{"formula": "H-doped Σ3 (112)[1-10] symmetric tilt grain boundary of fcc Rh", "case": "Rh substitutional site, 0.1 Å off the boundary plane, 1 solute/0.71 nm²", "xc": "r2SCAN meta-GGA", "remark": "this method missed its lab check; the solute relaxes over 1 Å off that site", "segregation energy from an interstitial site in bulk Rh (negative if bound) [eV]": 1.09}
{"formula": "B segregant at the O-terminated Rh(111)/SiO2(0001) coincidence interface (SiO2 as α-quartz)", "case": "energetically preferred interstitial site, solute coverage of one atom per 0.81 nm², surface unit cells matched 13:4, relative rotation 13.9°, -1.5% and -1.5% strain on SiO2", "xc": "r2SCAN meta-GGA", "remark": "not checked against measurements; an idealized interface, with no sites tried inside the SiO2", "segregation energy from an interstitial site in bulk Rh (negative if bound) [eV]": -2.03}
{"formula": "N at the coincidence interface of Rh(111) with N-terminated wurtzite AlN(000-1)", "case": "substituting on the most open Rh site, one solute atom per 0.75 nm², matched at 4:3 surface cells, rotated by 30°, AlN strained by -0.1% and -0.1%", "xc": "r2SCAN meta-GGA", "remark": "not checked against measurements; an idealized interface, with no sites tried inside the AlN; the solute relaxes over 1 Å off that site", "segregation energy from an interstitial site in bulk Rh (negative if bound) [eV]": -0.63}